Simulation summary

tetragonal Al₂AsP in #115; r2SCAN; quadrupole coupling size (As) 10.6 MHz; highest NQR line (As) 5.28 MHz; field gradient Vzz (P) -0.58 ×10²¹ V/m²; field gradient's asymmetry (P) 0.00
monoclinic calcium neptunium nitride (Ca₂NpN₃) in #12; r2SCAN; theoretical whole band gap of the insulating spin 2.44 eV